Calculated properties

Sc6PdSi2 (P-62m), (10-10) surface, 18.9 Å film; SevenNet-l3i5 (machine-learned potential); surface energy: 0.86 J/m2
hexagonal CoRu4Mo(11-20) slab (P-6m2), 5.4 Å film; PET-OMat-S (machine-learned potential); surface energy: 2.79 J/m2